DFT results

r²SCAN with HSE06 band edges predicts that a Ta-for-Ga substitution in luzonite Ga3AlAs4 (ordered alloy) has a lower limit of the stable charge states of 0.00 e.

LAK on r²SCAN geometries predicts that an H atom (neighbours Ga at 1.66 Å (which has 5 O), Zn at 1.86 Å (5 O); nearest O at 2.46 and 2.52 Å) at an O vacancy holding two H (charge 0; as two H on metals; the missing O was bonded to 3 Ga and 1 Zn; nearest metals Ga at 1.7 Å, Ga at 2.0 Å, Ga at 2.4 Å, Zn at 2.7 Å and Ga at 3.5 Å) in In-Ga-Zn oxide (amorphous, 1:4:1 metal atomic ratio) (remark: such values missed their lab check, which had only other elements; a learned potential made the glass) has a C_Q(²H) of 0.046 MHz and an electric field gradient asymmetry parameter of 0.70.

TASK on r²SCAN geometries gives AlN (space group P63mc) doped with 3.0×10²¹ cm⁻³ S (6.25% of the N sublattice) (neutral dopants in a periodic supercell, undoped r2SCAN lattice parameters, without SOC) (remark: not checked against measurements; one dopant per cell can't show mixed charge states) a free carriers per dopant in the host bands of 0.00.

harmonic transition-state theory on optB88-vdW//rev-vdW-DF2 gives SiH3Cl(ads) → SiH2Cl(ads) + H(ads) on WSi2(112) (tetragonal, Si termination, Br precoverage 6.4 nm⁻²) (supercell area of 1.24 nm²) (remark: the same calculation in rev-vdW-DF2 missed its lab check on clean surfaces' barriers; the layer has a lower arrangement that the search missed; the surface itself rearranges; the layer rearranges into a higher form than its reference, and a lower one may exist) a log10 of the reactive sticking coefficient at 300 °C, neglecting site blocking by the layer of -11.3.

r²SCAN on HSE06 geometries gives C on O's site next to Si on Zr's site in monoclinic ZrO2 [P21/c] (charge +1, spin 1/2, on the O site with 4 Zr at a mean 2.21 Å, about C1 symmetry, nucleus: Zr with 7 O at 2.02 to 2.31 Å, 3.21 Å from the atom with the most spin) (remark: this charge is never the stable one) an e²qQ/h (⁹¹Zr) of -37.2 MHz and a N↑ − N↓ in the atom's Voronoi cell of 0.010 electrons.

ωB97M-V/SMD//B3LYP-D4 gives cleavage of the Zr–O bond of Zr(OSiH3)2(OH)–OSiH3, a molecular model of zirconium silicate, by H2O2 in aqueous solution with retention of the O–O linkage (3 extra explicit H2O, [etchant] = 1 M, incoming ligand coordinates to the metal first) (remark: this method missed its lab check; includes the metal's uptake of water; the metal may hold too few waters; forms with a further bridge, which can be much lower, were left out) a reactant complex (RC) electronic energy relative to infinitely separated reactants of -103.3 kJ mol⁻¹, an electronic energy change from the separated reactants to the first transition state (forming the Zr-O bond) of -77.3 kJ mol⁻¹, a ΔE_elec of Int1 (incoming non-aqua ligand coordinated to the metal, bond not yet cleaved) relative to infinitely separated reactants of -102.9 kJ mol⁻¹, an electronic energy change from the isolated reactants to transition state 2 (2 transfers of hydrogen) of -63.5 kJ mol⁻¹, a ΔEel of INT2 vs. separated reactants (scissile bond intact, new non-aqua ligand on the metal) of -97.5 kJ mol⁻¹ and a ΔE_elec of the third TS (2 H transfers) relative to the isolated reactants of -83.3 kJ mol⁻¹.

r²SCAN+rVV10 predicts that the reaction Al-O + H2 → Al-H + H-O of one molecule with one Al-O bond in amorphous phase of HfAl2O5 (for one 1.66 Å Al–O bond chosen for its low-energy transition state, attacked Al coordinated by 4 O, leaving O by 2 Al, Al–O–Al angle 139°) (remark: this method missed its lab check on reaction energies; a learned potential made the glass; other bonds change too; the search is unsure in glasses with a metal; the attacked bond doesn't fully break) has a Gibbs free energy of reaction at 25 °C with each gas at 1 bar of 1.57 eV, a Gibbs free energy of reaction at 400 °C with each gas at 1 bar of 2.10 eV and a Gibbs free energy of reaction at 900 °C with each gas at 1 bar of 2.82 eV.

RPBE gives the strontium fluoride SrF2 [No. 225] (isostructural with calcium fluoride) a length of lattice vector a of 5.965 angstrom. In the lab, it shows a = 5.8 Å (fluorite type).